First-principles data

| compound | space group | method | energy offset between the first and second valence bands [eV] |
|---|---|---|---|
| Be4KP3 | P4/mmm | r2SCAN | 0.00 |